Simulation summary

With PET-OMAD-S (machine-learned potential), we obtain for Pt2Cu13 (space group P-1) a lowest optical phonon frequency at Γ (imaginary shown as negative) of 88.34 cm⁻¹.